Computed values

When the reaction CCHCHCHC* + O* → CCHCHCC* + OH* on Mo(110) is calculated with optB88-vdW//rev-vdW-DF2 (remark: the same calculation in rev-vdW-DF2 missed its lab check), the E$_{act}$ vs. separately adsorbed reactants is 1.82 eV.
When the reaction Rh(hfac)(CO)2* + O* → Rh(CF3C(O)CC(CF3)O)(CO)2* + OH* on Rh(211) (hfac: hexafluoroacetylacetonate) is calculated with r2SCAN+rVV10//rev-vdW-DF2 (remark: the same calculation in rev-vdW-DF2 missed its lab check; the slab's lower magnetic state isn't used), the E$_{act}$ vs. separately adsorbed reactants is 1.94 eV.
We ran r2SCAN+rVV10//rev-vdW-DF2 on the reaction Ru(EtCp)(dmpd)* + O* → Ru(cyclo[C(CHCH3)CHCHCHCH])(dmpd)* + OH* on Ru(10-11) (dmpd: 2,4-dimethylpentadienyl) (remark: the same calculation in rev-vdW-DF2 missed its lab check) and found that its E$_{act}$ vs. separately adsorbed reactants is 1.66 eV.
When the reaction Ir(acac)3* + O* → Ir(acac)2* + CH3C(O)2CHC(CH3)O* on Ir(111) precovered with 5.0 O per nm² (1.61 nm² cell, acac: acetylacetonate) is calculated with optB88-vdW//rev-vdW-DF2 (remark: the same calculation in rev-vdW-DF2 missed its lab check on clean surfaces' barriers; the barrier may be too low, as DFT didn't follow the whole path; the path may rise further; only an estimate, as no saddle converged), the E$_{act}$ vs. separately adsorbed reactants is 2.55 eV.
When the reaction Al(C2H5)2* + RhCl(PF3)2* → Al(C2H5)2Cl* + Rh(PF3)2* on the Al/Rh-terminated RhAl(110) surface is calculated with RPBE//rev-vdW-DF2 (remark: only an estimate, as no saddle converged), the E$_{act}$ vs. separately adsorbed reactants is 0.34 eV.